Calculated properties

Task: estimate the r²SCAN+rVV10 result for Zr₂Al₂SiTe in Cmcm, No. 63.
Answer: shear modulus 62 GPa and Young's modulus 153 GPa

Q: What does r2SCAN give for CuZn₁₄Ga₃Al₆TaV₇N₃₂ in P1, No. 1?
A: The shear modulus is 79 GPa and the Young's modulus is 206 GPa.

Task: estimate the r2SCAN result for Pd₂InAl in P6₃/mmc, No. 194.
Answer: shear modulus 48 GPa and Young's modulus 128 GPa

Task: estimate the r2SCAN result for RhO2 in Pa-3.
Answer: shear modulus 149 GPa and Young's modulus 381 GPa

Q: What does r2SCAN give for CoGe2 in Fm-3m?
A: The shear modulus is 41 GPa and the Young's modulus is 112 GPa.

Task: estimate the r2SCAN result for KPt₄ in R3̄m, No. 166.
Answer: shear modulus 66 GPa and Young's modulus 172 GPa

Task: estimate the r2SCAN result for Fe₂Co₃Pd₆Sn in P4/mmm, No. 123.
Answer: shear modulus 71 GPa and Young's modulus 188 GPa

Task: estimate the r2SCAN result for KCuCO₃ in Ibca, No. 73.
Answer: shear modulus 19 GPa and Young's modulus 48 GPa

Task: estimate the r²SCAN+rVV10 result for LiTi₅O₄ in P6₃/mmc, No. 194.
Answer: shear modulus 123 GPa and Young's modulus 301 GPa

Task: estimate the r2SCAN result for Hf2Zn2N in P-3m1.
Answer: shear modulus 89 GPa and Young's modulus 220 GPa

Task: estimate the r²SCAN+rVV10 result for Y16Bi15Te17 in P-42m.
Answer: shear modulus 33 GPa and Young's modulus 85 GPa

Task: estimate the r²SCAN+rVV10 result for AgBe2AlO4 in P-3m1.
Answer: shear modulus 91 GPa and Young's modulus 238 GPa

Q: What does r2SCAN give for Hf₂₄In₇Ga₈B₂₄ in P6̄2m, No. 189?
A: The shear modulus is 96 GPa and the Young's modulus is 239 GPa.

Task: estimate the r2SCAN result for CaNi2Zn3 in P6/mmm.
Answer: shear modulus 48 GPa and Young's modulus 123 GPa

Task: estimate the r2SCAN result for Sc2W7 in I4/mmm.
Answer: shear modulus 97 GPa and Young's modulus 243 GPa

Q: What does PBEsol give for NaSr₃O₃F in I4̄3m, No. 217?
A: The shear modulus is 43 GPa and the Young's modulus is 107 GPa.

Task: estimate the r²SCAN+rVV10 result for CH₃NH₃TlGe₂Cl₆ in P1, No. 1.
Answer: shear modulus 5 GPa and Young's modulus 13 GPa

Task: estimate the r²SCAN+rVV10 result for Cs₃Y₆Sb₂AsTe₆ in P3̄1m, No. 162.
Answer: shear modulus 25 GPa and Young's modulus 62 GPa

Task: estimate the r2SCAN result for scheelite GdAsO₄.
Answer: shear modulus 71 GPa and Young's modulus 184 GPa

Q: What does r²SCAN+rVV10 give for Rb₃SbTe₃ in P2₁3, No. 198?
A: The shear modulus is 6 GPa and the Young's modulus is 16 GPa.

Task: estimate the PBEsol result for Hf₃Zr₂TiC₄N₂ in P2₁/m, No. 11.
Answer: shear modulus 188 GPa and Young's modulus 452 GPa

Q: What does r²SCAN+rVV10 give for Y₅GaTe₄ in P1̄, No. 2?
A: The shear modulus is 37 GPa and the Young's modulus is 94 GPa.

Task: estimate the r²SCAN+rVV10 result for ZnCl₂ in P3̄m1, No. 164.
Answer: shear modulus 14 GPa and Young's modulus 36 GPa

Q: What does r2SCAN give for Pb₁₂O₁₇ in P1̄, No. 2?
A: The shear modulus is 30 GPa and the Young's modulus is 77 GPa.

Task: estimate the r2SCAN result for Ca5Ir2ICl in I4/mcm.
Answer: shear modulus 12 GPa and Young's modulus 32 GPa

Task: estimate the r²SCAN+rVV10 result for KTeO3 in Fm-3m.
Answer: shear modulus 90 GPa and Young's modulus 225 GPa

Task: estimate the r2SCAN result for Sr2CeZrO6 in R3.
Answer: shear modulus 45 GPa and Young's modulus 120 GPa

Task: estimate the r²SCAN+rVV10 result for NiNbO3 in P-1.
Answer: shear modulus 82 GPa and Young's modulus 215 GPa

Task: estimate the r2SCAN result for HfTa2C3 in C2/m.
Answer: shear modulus 225 GPa and Young's modulus 544 GPa

Task: estimate the r²SCAN+U+rVV10 result for SrCaCuO₂I₂ in Cmcm, No. 63.
Answer: shear modulus 25 GPa and Young's modulus 62 GPa

Task: estimate the r²SCAN+U result for Na₂Mn₃O₇ in P1̄, No. 2.
Answer: shear modulus 33 GPa and Young's modulus 89 GPa

Task: estimate the r2SCAN result for YCoAl₂ in Cmcm, No. 63.
Answer: shear modulus 52 GPa and Young's modulus 132 GPa